Computed values

## ordered Ge0.5Si0.5O2 (space group C2)
PBEsol results
m_e*: 0.76 m₀